Al2O3: α-Al2O3 with 1 Hf, 2 O and 1 H added, and 1 Al removed, in charge state +2, structure 98ca46 by PBEsol -> ΔE vs. initial structure 0.77 eV
Cs<sub>2</sub>IBr (space group P4/mmm, #123), barium at the cesium position by hybrid DFT (HSE06) -> HSE06 defect acceptor level above the VBM 4.92 eV